Simulation summary

When Pb1 S1 Sn1 Te1 [R3m, No. 160] is calculated with r2SCAN, the electron effective mass m* is 0.14 m_0.
We ran HSE06 on K1 O3 Rb1 Sn2 [R-3m, No. 166] (remark: doubtful: it includes the strain energy of another functional's geometry) and found that its mixing energy relative to K2Sn2O3 and Rb2Sn2O3 in the R-3m structure is 5.552 meV per atom.
We ran HSE06@PBE on Mo3 S3 Se3 Te2 W1 [Pm, No. 6] and found that its computed energy band gap is 1.1 eV.
When Al6 As4 P1 Sb1 [Cm, No. 8] is calculated with LDA (remark: doubtful: it includes the strain energy of another functional's geometry), the mixing energy relative to Al3PAs2 and Al3SbAs2 in the Imm2 structure is 8.717 meV per atom.
We ran PBE on Al4 Eu1(100) [I4/mmm, No. 139] (4.3 Å film) and found that its WF is 3.9 eV.
When Fe substituting for Zn in MgCdZn2O4 [Amm2] (25% Fe) is calculated with PBE (remark: doubtful: the moment doesn't fit the electron count, so bands are partly filled on this k-mesh), the computed largest energy gap near the Fermi level is 0.306 eV and the computed electronic gap between occupied and empty levels is 0.000 eV.
We ran LDA on wurtzite cadmium oxide(10-10) (9.3 Å film) and found that its average nearest-neighbour interatomic distance is 2.097 Å, its distance between the top and bottom atomic planes of the slab is 7.315 Å and its minimum interatomic distance is 2.056 Å.
We ran r2SCAN on C1 Si3(11-20) [P3m1, No. 156] (10.1 Å film) and found that its average DOS within approximately ±0.2 eV of the Fermi level is 0.133 states/eV per atom.
When F4 Na1 Rb3 [Pm-3m, No. 221] is calculated with PBEsol (remark: doubtful: the cell and its end members may not have kept one structure), the mixing energy relative to NaF and RbF in the Fm-3m structure is 83.80 meV per atom.
When delafossite AuAlO2 [R-3m, No. 166] is calculated with PBEsol, the unit-cell parameter a is 2.898 Å, the c is 18.26 Å, the crystal density is 9.600 g/cm³, the average nearest-neighbour interatomic distance is 1.966 Å and the minimum interatomic distance is 1.922 Å.
We ran PBE on Al5 In1 N6 [Pm, No. 6] and found that its electron effective mass m* is 0.26 m_0.
We ran PBE+D3(BJ) on a two-dimensional (2D) nanosheet of Ga3 In3 S2 Se4 [Cm, No. 8] (2 layers) (remark: doubtful) and found that its CBM depth below vacuum is 4.3 eV.
When AlIn2Ga9N12 [P31m] is calculated with SCAN, the electron effective mass m* is 0.16 m_0.
When Cd2 Hg1 Mg2 Se4 Te1 [C2, No. 5] is calculated with PBEsol, the computed direct band gap is 0.883 eV.
We ran SCAN on a sheet of Bi2Sb2Se3Te3 (remark: doubtful) and found that its CBM depth below vacuum is 4.8 eV.
When Br4 Tl1 Y1(010) [Cmmm, No. 65] (10.5 Å film) is calculated with PBE (remark: doubtful: it includes the strain energy of another functional's geometry), the E_surf is 0.0 J/m².
We ran PBEsol on Hf1 N6 Nb1 Ti2 Zr2 [Pm, No. 6] and found that its average DOS within approximately ±0.4 eV of the Fermi level is 0.411 states/eV per atom.
We ran HSE06@PBE on the (100) surface of rutile MgF2 [P42/mnm] (6.9 Å film) and found that its computed energy band gap is 8.7 eV. In experiments on bulk MgF2 (P42/mnm), the band gap is 12.0 eV.
When a (11-20)-oriented surface of Al2O3 (alumina) [R-3, No. 148] (4.8 Å film) is calculated with PBE, the ionization potential (IP) is 6.9 eV.
When P_{Te} (next to 3 Mo) in Mo1 Te4 W1 [P-6m2, No. 187] (1 in 16) is calculated with rVV10 (remark: doubtful: the moment doesn't fit the electron count, so bands are partly filled on this k-mesh), the net spin magnetization integrated over the cell is 0.580 μB and the highest spin magnetic moment among all atomic sites is 0.077 μB.
We ran PBE on H_{i}^0 in Mo1 Se4 W1 [P-3m1, No. 164] (36-atom cell, from the pure elements) (remark: doubtful: it includes the strain energy of another functional's geometry) and found that its formation enthalpy is 1.2 eV.
When HfTiTe4 [C2/m] is calculated with PBE+D3(BJ), the crystal density is 7.581 g/cm³, the average nearest-neighbour interatomic distance is 2.792 Å, the unit-cell parameter a is 14.52 Å, the lattice parameter b is 3.791 Å, the c is 6.568 Å and the cell angle beta (conventional cell) is 116.7 degrees.
We ran PBE0@PBE on Ta_{Nb} in rhombohedral perovskite potassium niobate (1 in 7) and found that its computed largest energy gap near the Fermi level is 4.912 eV and its computed electronic gap between occupied and empty levels is 4.912 eV.
We ran PBE+D3(BJ) on Hf1 S8 Ti1 Zr2 [Amm2, No. 38] and found that its unit-cell parameter a is 3.575 Å, its lattice parameter b is 9.961 Å, its c is 14.83 Å, its crystal density is 4.183 g/cm³, its average nearest-neighbour interatomic distance is 2.425 Å and its average interlayer distance d is 7.416 Å.